When orthorhombic GeTe is calculated with r2SCAN+rVV10, the crystallographic density Dx is 6.22 g/cm³, the E_compound − E_competing phases is 42 meV per atom and the atomization energy per atom is 3.31 eV/atom. Experiment gives GeTe (R3m) a density of 6.14 g/cm³ and a cohesive energy of 589 kJ/mol (heats of formation).